r²SCAN predicts that Zr3N [Cmme] has a formation energy per atom of -0.97 eV/atom.
r²SCAN predicts that Zr4NbZn5 [P4/mmm] has a formation energy per atom of -0.24 eV/atom.